{"formula": "LiAg2Bi", "sg": "Fm-3m", "case": "on the lattice of LiAg2Sb", "xc": "MS2", "remark": "doubtful", "D(E) averaged from about 0.2 eV below to about 0.2 eV above EF [states/eV per atom]": 0.142}
{"formula": "SrZrAs2", "sg": "R-3m, #166", "xc": "rev-vdW-DF2", "D(E) averaged from about 0.2 eV below to about 0.2 eV above EF [states/eV per atom]": 0.171, "average band velocity magnitude at EF [10⁵ m/s]": 5.876}